Simulation summary

Mn-Ag-Zn compound MnAgZn [P4/nmm, No. 129], (110)-oriented surface, d_slab = 7.9 Å by DFT (r2SCAN) -> γ_surf 1.6 J m-2
Sc-Cu-In compound ScCuIn [P6_3/mmc, No. 194], (11-20)-oriented surface, d_slab = 6.7 Å by BEEF-vdW (remark: doubtful) -> density of states N(E) averaged over approximately E_F ± 0.2 eV 0.963 states/eV per atom
GeN2Sr [I-42d, No. 122], (110)-oriented surface, d_slab = 8.0 Å by hybrid DFT (HSE06) -> calculated electronic band gap 3.0 eV
ThCl4 [I41/a], (101) surface, 11.5 Å film by OFR2 -> electron affinity 4.1 eV
Sr-Ag-Ga compound Sr2AgGa [P4/mmm, No. 123], (110)-oriented surface, d_slab = 13.5 Å by DFT (r2SCAN) -> γ_surf 0.5 J m-2
OsBiSe (osmium bismuth selenide) [P2_1/c, No. 14] by HISS -> calculated E_g (direct) 1.898 eV
MgTiCu4 [F-43m], Zr substituting for Ti, 1 in 4 by DFT (r2SCAN) -> a-axis length 6.908 Å, average distance from the dopant site to its 16 nearest neighbors 2.924 Å, volumetric strain based on volume per atom 1.468 %
A15 AlMo3, Pd_{Mo}, 1 out of 24 by r²SCAN-L -> density of states N(E) averaged over approximately E_F ± 0.4 eV 0.550 states/eV per atom
Co-Ni compound Co4Ni [I4/m, No. 87], (110)-oriented surface, d_slab = 11.6 Å by MEAM (force field) -> γ_surf 2.1 J m-2
Co-Pt-Ni compound Co3PtNi2, (001)-oriented slab, ≈10 Å thick, Co → Ru substitution at the outermost Co sites by hybrid DFT (HSE06) -> calculated electronic band gap 0.0 eV
Cu2GeSeTe2 [Imm2, No. 44], (100)-oriented surface, d_slab = 8.5 Å by rVV10 -> calculated electronic band gap 0.0 eV
GaAl2N3 (gallium aluminum nitride) [P31m, No. 157] by DFT (r2SCAN) -> atomic volume 11 Å^3/atom
MgCd3S3Se [Cm], (010) surface, 10.3 Å film by DFT-PBEsol -> electron affinity 4.2 eV
NbRh [P21/m], (010) surface, 13.6 Å film by DFT (LDA) -> density of states N(E) averaged over approximately E_F ± 0.2 eV 0.969 states/eV per atom
Cl4Cs2I2Te [I4/mmm, No. 139], neutral Va_{Cl}, 36-atom supercell, elemental reference states by DFT (r2SCAN) -> formation enthalpy 1.9 eV
Ni3Ga7 [Im-3m], Fe substituting for Ni, 1 in 12 by DFT (r2SCAN) -> a-axis length 8.367 Å, average distance from the dopant site to its 9 nearest neighbors 2.431 Å, volumetric strain based on volume per atom 0.289 %
Sc-Ir-In compound Sc3Ir2In3 [P-62m, No. 189], neutral Va_{In}, 24-atom supercell, elemental reference states by SCAN (remark: doubtful: it includes the strain energy of another functional's geometry) -> formation enthalpy 2.0 eV
Sr2Pb [Pnma], (001) surface, 10.1 Å film by SevenNet-0 (machine-learned potential) -> γ_surf 0.4 J m-2
CuPN2 [Fdd2] by DFT-PBEsol (remark: doubtful: it relaxed to a cell whose proportions differ from the given one's by over 8%) -> hole effective mass m_h* harmonically averaged over directions 1.740 m0
NbWS2Se2 [P3m1] by optB88-vdW -> density of states N(E) averaged over approximately E_F ± 0.4 eV 0.391 states/eV per atom
Sc-Ag-Zn-Ga compound Sc4Ag2ZnGa [R-3m, No. 166], Mg_{Sc} (next to 4 Ag, 3 Ga and 1 Zn), 1 out of 16 by hybrid DFT (HSE06) -> density of states N(E) averaged over approximately E_F ± 0.4 eV 0.479 states/eV per atom
CsScS2 (cesium scandium sulfide) [P6_3/mmc, No. 194] by PET-OMAD-S (machine-learned potential) -> K_0 50 GPa
IrPt3Sb8 (iridium platinum antimonide) [R-3, No. 148], Bi_{Sb} (next to 3 Pt and 1 Sb), doped with 6.25% bismuth by DFT-PBEsol -> density of states N(E) averaged over approximately E_F ± 0.4 eV 0.390 states/eV per atom
O8P2W [P-3m1, No. 164], two-dimensional structure, 1-layer by hybrid DFT (HSE06) (remark: doubtful: it includes the strain energy of another functional's geometry) -> enthalpy of formation -2.1 eV atom⁻¹